According to PBE, In2Al5GaO12 (P1) has a formation energy referenced to the Cm phases of InGa$_{3}$O$_{6}$ and InAl$_{3}$O$_{6}$ of -1.558 meV atom⁻¹.